Calculated properties

Q: What does PBEsol ΔSCF on r²SCAN+rVV10 geometries give for a C atom (bonded to 3 H and C) of intact adsorbed acetic acid on bare amorphous Al2O3 (coverage 0.90 per nm²) (remark: not checked against measurements; one small patch, and a learned potential made the glass; at best metastable, as a reacted form is lower)?
A: The core-level C 1s binding-energy shift (relative to C bonded to 3 H and C in gaseous AcOH) is 0.28 eV.

Task: estimate the DFT-HSE06 result for V_O near the Al2O3/Ge(001) interface (in amorphous Al2O3, 0.4 Å from interface 1 (Al2O3 on the top Ge(001) surface), site bonded to 1 Al and 2 Ge) (remark: one site in one model; a metastable level; includes a wider rearrangement of the stack; the carrier is trapped on other atoms nearby; its rebonding leaves an atom further out short of a bond; this method missed its lab check).
Answer: transition level above valence band of Ge (-1/-2) 0.59 eV, transition level below conduction band of Ge (-1/-2) 0.07 eV, transition level above valence band of amorphous Al2O3 (-1/-2) 2.87 eV and transition level below conduction band of amorphous Al2O3 (-1/-2) 2.57 eV

Task: estimate the LAK on r²SCAN geometries result for an O atom (bonded to 2 Ga and 1 Zn; 3.12 Å from the defect) at interstitial H (charge +1; as a hydroxyl; nearest metals Ga at 2.4 Å, In at 2.8 Å, Ga at 2.8 Å, Ga at 3.0 Å and In at 3.1 Å) in amorphous indium gallium zinc oxide with an atomic ratio of In:Ga:Zn = 1:4:1 (remark: such values missed their lab check; a learned potential made the glass).
Answer: quadrupole coupling C_Q of ¹⁷O 4.38 MHz

Q: What does RPBE//rev-vdW-DF2 give for the reaction of RhCl(CO)2(g) with 2 Al(CH3)3(g) to give RhAl(s), Al(CH3)2Cl(g), 2 CO(g) and 4 CH3(g) (remark: this method missed its lab check, putting depositions too far uphill)?
A: The electronic reaction energy is 4.20 eV, the reaction free energy with each gas at 1 bar (200 °C) is 1.36 eV, the reaction free energy with each gas at 1 bar (300 °C) is 0.86 eV and the reaction free energy with each gas at 1 bar (400 °C) is 0.36 eV.

Q: What does PBEsol ΔSCF on r²SCAN+rVV10 geometries give for a C atom (in CH3; bonded to 3 H, and to Si of the surface) of reacted SiMe3(NMe2) (split into C4H12NSi (on C and Si) and CH3 (on Si)) on 4H-SiC slab with a bare (11-20) face (at a coverage of 0.93/nm²) (remark: not checked against measurements; other products may be lower)?
A: The core-level C 1s binding-energy shift (relative to C bonded to 3 H and Si in gaseous SiMe3(NMe2)) is -0.88 eV.

Task: estimate the r²SCAN+rVV10 result for the reaction HI(g) → I(surface) + 1/2 H2(g) on initially bare Ge(100), with buckled dimers (p(2×2)), after adsorbing 7.8 I per nm² (1.28 nm² cell) (remark: this method missed its lab check on metals; a rebuilt layer, which a real surface needn't reach).
Answer: mean reaction energy (from zero up to this coverage) -1.24 eV

Q: What does DFT-r2SCAN give for diffusion of the pair of substitutional S and a vacancy on Si sites in bulk fluorite NiSi2 (remark: not checked against measurements)?
A: The migration barrier is 1.56 eV.

Task: estimate the PBEsol on HSE06 geometries result for a Re_Zn center in wurtzite OZn (charge +2, spin 3/2, about Cs symmetry, nucleus: O with 1 Re at 1.98 Å and 3 Zn at 1.99 to 2.09 Å, 1.98 Å from the atom with the most spin, mean of 2 alike) (remark: another electronic state than HSE06's).
Answer: isotropic ¹⁷O hyperfine coupling a -17.4 MHz, axial ¹⁷O hyperfine coupling b (A∥ = a + 2b) 3.83 MHz, quadrupole coupling eQVzz/h of ¹⁷O -3.03 MHz and net spin on the atom (in its Voronoi cell) 0.138 electrons

Task: estimate the RPBE ΔSCF on r²SCAN+rVV10 geometries result for a surface Pt atom (bonded to 9 Pt, and to F of the adsorbate; 0.1 Å above the adsorbate-free surface's top heavy atom; one of 2 alike) beside reacted F2 (split into 2 × F (on Pt)) on pristine platinum (111) substrate (at a coverage of 0.94/nm²) (remark: its lab check passed, but had no case like this; other products may be lower).
Answer: core-level Pt 4f7/2 binding energy (from the Fermi level, calibrated to one measured line) 71.45 eV and core-level Pt 4f7/2 binding-energy shift (relative to the substrate's own line) 0.39 eV

Q: What does PBEsol ΔSCF on r²SCAN+rVV10 geometries give for an Al atom (in C2H6AlO; bonded to O and C, and to 2 O of the surface) of the adsorbed product of the step O-AlEt2* + H2O → O-AlEt(OH)* + C2H6 (earlier: AlEt3 monomer binds at O-H and loses Et as C2H6) on amorphous InGaZnO4 with 6.9 OH per nm² (coverage 0.86 per nm²) (remark: not checked against measurements; one small patch, and a learned potential made the glass; the surface is metastable, as it has a lower form; the product may have lower forms)?
A: The core-level Al 2p3/2 binding-energy shift (relative to Al bonded to 3 C in gaseous AlEt3) is -1.20 eV.

Q: What does PBEsol ΔSCF on r²SCAN+rVV10 geometries give for an O atom (bonded to H and C) of intact adsorbed phenol on clean Si(100)-p(2×2) with buckled dimers (at a coverage of 0.85/nm²)?
A: The core-level O 1s binding energy (from the vacuum level of the adsorbate-free surface, calibrated to one measured line) is 538.31 eV.

Q: What does DFT-HSE06 give for interstitial H near the interface of Si2N2O on Si(001) (5.6 Å into the Si from interface 1, bonded to 2 Si at charge +1, bonded to 1 Si at charge -1) (remark: one site in one model; its depth differs with its charge)?
A: The net spin moment (charge state -1) is 0.00 μB, the length of the H atom's shortest bond, to Si (charge state -1) is 1.695 Å and the intrinsic atomic orbital (IAO) charge of the H atom (charge state -1) is -0.24 e.

Q: What does HSE06 on r²SCAN geometries give for an O atom (bonded to 3 Ga at 1.84 to 1.96 Å) in amorphous Ga2O3 (defect-free, quenched sample 5) (remark: such values missed their lab check; a learned potential made the glass)?
A: The quadrupole coupling C_Q of ¹⁷O is 6.22 MHz.

Q: What does DFT-HSE06 give for Si on Hf's site next to a vacancy of O in HfZrO4 in Pc (on the O site with 2 Hf + 1 Zr neighbours at a mean 2.11 Å, net spin 0 μB at charge +2 and 1 μB at charge +1) (remark: one charge is never the lowest (negative U))?
A: The mass-weighted displacement ΔQ between the charge states (+2/+1) is 3.69 amu^½ Å and the largest displacement of an atom between the charge states (+2/+1) is 0.29 Å.

Q: What does r²SCAN with HSE06 band edges + a hydrogenic model with r²SCAN's band mass give for a Pt_i center in tetragonal BaO3Ti (remark: the perfect host is probably unstable at 0 K; a lower state may be missing; spin-orbit coupling matters here, and is left out; less sure for a partly filled d or f shell; the host's gap is unsure)?
A: The transition level above valence band (+2/+1) is 3.30 eV, the transition level below conduction band (+2/+1) is 0.00 eV, the transition level above valence band (+1/0) is 3.31 eV and the transition level below conduction band (+1/0) is 0.00 eV.

Task: estimate the optB88-vdW//rev-vdW-DF2 result for the reaction ScCp2Cl* → ScCp2* + Cl* on Al/Sc-terminated Al3Sc(111) precovered with 10.3 Sc per nm² (surface cell area 2.03 nm²) (remark: the same calculation in rev-vdW-DF2 missed its lab check on clean surfaces' barriers; the program warned about an electronic state; it binds differently on the clean surface).
Answer: energy of the transition state less that on the clean surface, both relative to the gas -2.05 eV

Task: estimate the LAK on r²SCAN geometries result for an O atom (bonded to 4 Zn; 2.78 Å from the defect) at an O vacancy (charge +2; the missing O was bonded to 2 In and 2 Zn; nearest metals Zn at 2.2 Å, Zn at 2.7 Å, In at 2.8 Å, In at 3.0 Å and Zn at 3.1 Å) in amorphous In-Zn oxide (In:Zn = 1:2) (remark: such values missed their lab check; a learned potential made the glass).
Answer: quadrupole coupling C_Q of ¹⁷O 3.46 MHz

Task: estimate the LC-ωPBE-D3(BJ)/SMD//B3LYP-D4 result for Si-Ge bond oxidation in an aqueous medium with H2O2 as the oxidizing agent (SiGe represented by a SiH2(GeH3)-GeH3 cluster) (1 M etchant, 4 extra explicit solvent waters, competing path to the lowest found, oxidation in multiple steps) (remark: this method missed its lab check; ωB97M-V's barriers for Ge and SiGe are far above those from measured etch rates).
Answer: Gibbs energy barrier at 25 °C (largest rise from the reactants or any minimum reached first) 159.5 kJ/mol

Q: What does G0W0@ωB97X-D3(BJ)//ωB97X-D3(BJ) give for gaseous InHEt2 (name: diethylhydridoindium) (remark: not checked against measurements)?
A: The binding energy of occupied level 8 (counted from the highest, with levels of like energy grouped) is 15.0 eV, the binding energy of occupied level 9 (counted from the highest, with levels of like energy grouped) is 19.8 eV, the binding energy of occupied level 10 (counted from the highest, with levels of like energy grouped) is 23.3 eV, the binding energy of occupied level 11 (counted from the highest, with levels of like energy grouped) is 23.9 eV and the binding energy of occupied level 12 (counted from the highest, with levels of like energy grouped) is 24.2 eV.

Task: estimate the r²SCAN+rVV10 result for a gain peak (mostly the antisymmetric C-H stretch of CH3 bonded to C; the higher in wavenumber of 2 such) in the infrared difference spectrum (after less before, reacting groups only, field normal to the surface, 20 cm-1 line width) of the step SiH3(NiPr2) → SiH3* + NiPr2* on bare Ru(0001) (1.0 nm² cell) (remark: such values missed their lab check in r2SCAN+rVV10; the product may have lower forms).
Answer: harmonic wavenumber 3128 cm-1

Q: What does RPBE//rev-vdW-DF2 give for the surface reaction Al(CH3O)I2* → Al(CH3O)I* + I* on aluminum-terminated D023-ZrAl3(110)?
A: The activation barrier from the adsorbed reactant is 0.04 eV and the energy of the transition state relative to the gas-phase reactant is -1.90 eV.

Task: estimate the DFT-HSE06 result for a Li_Ga-P_N pair in alpha-GaN (charge -1, spin 1/2, about C3v symmetry, nucleus: Ga with 4 N at 1.94 to 1.95 Å, 4.72 Å from the atom with the most spin, mean of 6 alike) (remark: the isotropic part lacks core polarization).
Answer: isotropic ⁶⁹Ga hyperfine coupling a -4.25 MHz and axial ⁶⁹Ga hyperfine coupling b (A∥ = a + 2b) 0.64 MHz

Task: estimate the DD-r²SCAN result for a B_Al-Y_Al pair in w-AlN (lowest-energy structure taken separately for each charge) (remark: not checked against measurements).
Answer: transition level above valence band (0/-1) 6.02 eV, pressure coefficient of the transition level's height above the valence band (0/-1) 18 meV/GPa and pressure coefficient of the transition level's depth below the conduction band (0/-1) 26 meV/GPa

Task: estimate the r²SCAN+rVV10 result for P21/c Hf0.5Zr0.5O2 co-doped with 6.25% La on the cation sublattice and 3.12% H on the anion sublattice (0 GPa, Hf15Zr15La2O62H2 quasirandom supercell, single configuration).
Answer: mean Born effective charge of La 4.19 e, mean Born effective charge of Hf 5.17 e, mean Born effective charge of Zr 5.23 e, mean Born effective charge of O -2.62 e and mean Born effective charge of H -0.94 e